Computed values

pristine TiN(100), ordered monolayer of the thiol C6H5F9S (R-SH → RS* + ½ H2, R = 1H,1H,2H,2H-perfluorohexyl), 3.74 molecules per nm², 2 per cell
functional: BEEF-vdW on rev-vdW-DF2 geometries
remark: this kind of calculation missed its lab check; such changes were mostly too negative
Φ_coated − Φ_uncoated: 2.67 eV

pristine RuAl(110), ordered monolayer of the thiol C12H23F3S (R-SH → RS* + ½ H2, R = 12,12,12-trifluorododecyl), 3.19 molecules per nm², 2 per cell
functional: BEEF-vdW on rev-vdW-DF2 geometries
remark: this kind of calculation missed its lab check; r2SCAN+rVV10's magnetism here may be an artefact; such changes were mostly too negative
Φ_coated − Φ_uncoated: 0.00 eV

bare α-Al2O3(0001), ordered monolayer of the carboxylic acid C13H26O2 (R-COOH → RCOO* + H*, R = dodecyl, H* on a surface anion), 2.56 molecules per nm², 1 per cell
functional: optB88-vdW on rev-vdW-DF2 geometries
remark: this kind of calculation missed its lab check; such changes were mostly too negative
coating-induced vacuum level shift without band bending: -0.95 eV

clean aluminum (111) surface, ordered monolayer of the amine C4H11N (R-NH2 → RNH2*, R = butyl), 3.63 molecules per nm², 1 per cell
functional: optB88-vdW on rev-vdW-DF2 geometries
remark: this kind of calculation missed its lab check; such changes were mostly too negative; noisy by about 0.05 eV; a thicker slab binds a little more weakly
Φ_coated − Φ_uncoated: -2.38 eV

bare Ni(111), ordered monolayer of the thiol C11H24OS (R-SH → RS* + ½ H2, R = 11-hydroxyundecyl), 3.85 molecules per nm², 1 per cell
functional: rev-vdW-DF2
remark: this kind of calculation missed its lab check; such changes were mostly too negative
Φ_coated − Φ_uncoated: -1.54 eV

bare tetragonal SrTiO3(001), SrO-ended, ordered monolayer of the carboxylic acid C19H38O2 (R-COOH → RCOO* + H*, R = octadecyl, H* on a surface anion), 3.3 molecules per nm², 1 per cell
functional: BEEF-vdW on rev-vdW-DF2 geometries
remark: this kind of calculation missed its lab check; such changes were mostly too negative
coating-induced vacuum level shift without band bending: 1.60 eV

clean β-Mo2N (001) surface, ordered monolayer of the thiol C4H10S (R-SH → RS* + ½ H2, R = butyl), 3.69 molecules per nm², 2 per cell
functional: rev-vdW-DF2
remark: this kind of calculation missed its lab check; r2SCAN+rVV10's magnetism here may be an artefact; such changes were mostly too negative
Φ_coated − Φ_uncoated: -1.39 eV

bare CoSi2(111), ending in a Si-Co-Si trilayer, ordered monolayer of the thiol C12H26S (R-SH → RS* + ½ H2, R = dodecyl), 4.1 molecules per nm², 2 per cell
functional: r²SCAN+rVV10 on rev-vdW-DF2 geometries
remark: this kind of calculation missed its lab check; such changes were mostly too negative
Φ_coated − Φ_uncoated: -1.80 eV

bare Cu2O(111), ordered monolayer of the carboxylic acid C8H8O2 (R-COOH → RCOO* + H*, R = benzyl, H* on a surface anion), 4.84 molecules per nm², 3 per cell
functional: rev-vdW-DF2
remark: this kind of calculation missed its lab check; such changes were mostly too negative; a non-stoichiometric surface may be more stable; not every molecule is bonded to the surface; protons moved, so the layer isn't quite the equation's product; includes a rearrangement of the surface
coating-induced vacuum level shift without band bending: -1.22 eV

adsorbate-free hexagonal-phase La2O3(0001), ordered monolayer of the phosphonic acid C8H19O3P (R-PO(OH)2 → RPO3H* + H*, R = octyl, H* on a surface anion), 4.99 molecules per nm², 2 per cell
functional: rev-vdW-DF2
remark: this kind of calculation missed its lab check; such changes were mostly too negative; protons moved, so the layer isn't quite the equation's product; includes a rearrangement of the surface
coating-induced vacuum level shift without band bending: -0.13 eV

clean copper (110) surface, ordered monolayer of the amine C18H39N (R-NH2 → RNH2*, R = octadecyl), 3.72 molecules per nm², 1 per cell
functional: optB88-vdW on rev-vdW-DF2 geometries
remark: this kind of calculation missed its lab check; such changes were mostly too negative; noisy by about 0.05 eV; a thicker slab binds a little more weakly
Φ_coated − Φ_uncoated: -2.25 eV

pristine RuO2(110), ordered monolayer of the thiol C18H38S (R-SH → RS* + H*, R = octadecyl, H* on a surface anion), 3.4 molecules per nm², 2 per cell
functional: rev-vdW-DF2
remark: this kind of calculation missed its lab check; r2SCAN+rVV10's magnetism here may be an artefact; such changes were mostly too negative; without spin, though the layer may be magnetic
Φ_coated − Φ_uncoated: -0.94 eV

clean tantalum (110) surface, ordered monolayer of the amine C10H6F17N (R-NH2 → RNH2*, R = 1H,1H,2H,2H-perfluorodecyl), 3.72 molecules per nm², 2 per cell
functional: rev-vdW-DF2
remark: this kind of calculation missed its lab check; such changes were mostly too negative
Φ_coated − Φ_uncoated: -1.24 eV

clean iridium (111) surface, ordered monolayer of the phosphonic acid C8H19O3P (R-PO(OH)2 → RPO3* + H2, R = octyl), 4.49 molecules per nm², 2 per cell
functional: r²SCAN+rVV10 on rev-vdW-DF2 geometries
remark: this kind of calculation missed its lab check; such changes were mostly too negative
Φ_coated − Φ_uncoated: -1.73 eV

clean rhodium (111) surface, ordered monolayer of the thiol C12H23F3S (R-SH → RS* + ½ H2, R = 12,12,12-trifluorododecyl), 3.22 molecules per nm², 1 per cell
functional: rev-vdW-DF2
remark: this kind of calculation missed its lab check; such changes were mostly too negative
Φ_coated − Φ_uncoated: -0.27 eV

pristine Ta-terminated θ-TaN (0001) surface, ordered monolayer of the carboxylic acid C5H10O2 (R-COOH → RCOO* + ½ H2, R = butyl), 3.84 molecules per nm², 2 per cell
functional: BEEF-vdW on rev-vdW-DF2 geometries
remark: this kind of calculation missed its lab check; such changes were mostly too negative; a carboxylate has bent over, and binds through its carbon too
Φ_coated − Φ_uncoated: -2.17 eV

Si(111), with one H on each top Si atom, ordered monolayer of the alkene C8H7F9 (Si-H* + R-CH=CH2 → Si-CH2CH2R*, R = 1H,1H,2H,2H-perfluorohexyl), 3.13 molecules per nm², 2 per cell
functional: BEEF-vdW on rev-vdW-DF2 geometries
remark: this kind of calculation missed its lab check; such changes were mostly too negative
coating-induced vacuum level shift without band bending: 0.33 eV

bare rutile TiO2(110), ordered monolayer of the carboxylic acid C9H18O2 (R-COOH → RCOO* + H*, R = octyl, H* on a surface anion), 5.23 molecules per nm², 2 per cell
functional: rev-vdW-DF2
remark: this kind of calculation missed its lab check; sensitive to the slab's thickness; such changes were mostly too negative; not every molecule is bonded to the surface; protons moved, so the layer isn't quite the equation's product
coating-induced vacuum level shift without band bending: -2.00 eV

bare m-ZrO2(-111) surface, ordered monolayer of the phosphonic acid C11H25O4P (R-PO(OH)2 → RPO3H* + H*, R = 11-hydroxyundecyl, H* on a surface anion), 4.51 molecules per nm², 2 per cell
functional: BEEF-vdW on rev-vdW-DF2 geometries
remark: this kind of calculation missed its lab check; such changes were mostly too negative; a proton has passed between the heads, so the equation gives their average form
coating-induced vacuum level shift without band bending: -0.70 eV

4H-polytype SiC(0001) with every topmost Si atom bearing one OH, ordered monolayer of the aminosilane C15H33NSi (O-H* + R-SiMe2(NMe2) → O-SiMe2R* + HNMe2, R = undec-10-enyl), 2.04 molecules per nm², 1 per cell
functional: r²SCAN+rVV10 on rev-vdW-DF2 geometries
remark: this kind of calculation missed its lab check; on the hexagonally stacked one of this polytype's two terraces; such changes were mostly too negative; the uncoated slab has two close forms, which differ in work function; the reference surface relaxed to a lower form
coating-induced vacuum level shift without band bending: -0.29 eV

pristine NiAl(110), ordered monolayer of the phosphonic acid C2H7O3P (R-PO(OH)2 → RPO3H* + ½ H2, R = ethyl), 3.46 molecules per nm², 2 per cell
functional: rev-vdW-DF2
remark: this kind of calculation missed its lab check; such changes were mostly too negative
Φ_coated − Φ_uncoated: -1.73 eV